Task: estimate the DFT-PBEsol result for In6P2As3Sb (Cm) (remark: doubtful: it includes the strain energy of another functional's geometry).
Answer: formation energy from the elements -0.15 eV atom⁻¹

Task: estimate the DFT-PBEsol result for TiZrNiCoO6 (R3).
Answer: formation energy from the elements -2.16 eV atom⁻¹

Task: estimate the DFT-PBEsol result for FePtNi6 (P4/mmm).
Answer: formation energy from the elements -0.06 eV atom⁻¹

Q: What does DFT-PBE give for Pd3Ir (Pm-3m)?
A: The formation energy from the elements is 0.15 eV atom⁻¹.

Q: What does PET-MAD-S 1.6 (machine-learned potential) give for Bi3InPd4Au8 (I4/mmm)?
A: The formation energy from the elements is -0.09 eV atom⁻¹.

Q: What does DFT-PBE give for GeScBiSe2Te2 (Pmm2)?
A: The formation energy from the elements is -0.55 eV atom⁻¹.

Task: estimate the PET-MAD-S 1.6 (machine-learned potential) result for Au4N3F3 (C2).
Answer: formation energy from the elements 0.33 eV atom⁻¹

Q: What does SevenNet-0+D3(BJ) (machine-learned potential) give for Al2InPAs2 (Cm)?
A: The formation energy from the elements is -0.39 eV atom⁻¹.

Task: estimate the DFT-PBE result for W2NbO8 (Amm2).
Answer: formation energy from the elements -2.28 eV atom⁻¹

Task: estimate the PET-OMAD-S+D3(BJ) (machine-learned potential) result for Bi2Sb2SeTe5 (R3m).
Answer: formation energy from the elements -0.18 eV atom⁻¹

Task: estimate the PET-OMAD-S (machine-learned potential) result for Sn3Ge2Pb (Imm2).
Answer: formation energy from the elements 0.10 eV atom⁻¹

Task: estimate the PET-MAD-S 1.6 (machine-learned potential) result for Zn4CdS4Se (R3m).
Answer: formation energy from the elements -0.93 eV atom⁻¹